Task: estimate the DFT-PBEsol result for H diffusion along the Σ3 (111)[1-10] symmetric tilt grain boundary in fcc Al (remark: the same calculation in r2SCAN missed its lab check).
Answer: segregation energy from its most stable site in bulk Al (negative if bound) -0.05 eV